Formula, Symmetry, Theory, Strength of the strongest infrared line [km/mol per formula unit], Strength per volume of all the infrared lines [km/mol per Å³], Share of the strongest infrared line in the strength of all [%], "Highest vibration at Γ, without the longitudinal shift [cm⁻¹]"
Ho2CF2, P-3m1, r2SCAN meta-GGA, 2326, 74.89, 44, 563